Computed values

SnSiO₄ in Cmmm, no. 65 was studied in LDA, where its bulk modulus equals 248 GPa. LaSc₅GaN₇ in Cm, no. 8 was studied in PET-OMat-S+D3(BJ) (machine-learned potential), where its bulk modulus equals 172 GPa.